Simulation summary

r2SCAN+SOC gives a V_{Si}^0 center (site 4 of 5) in CGe5Si5Sn (Cm, No. 8) (periodic cell with 36 atoms) a DOS within ~0.4 eV of E_F of 0.186 states/eV per atom. WC gives Al2AsGa2PSb2 (Pmm2, No. 25) a formation enthalpy of -0.2 eV/atom.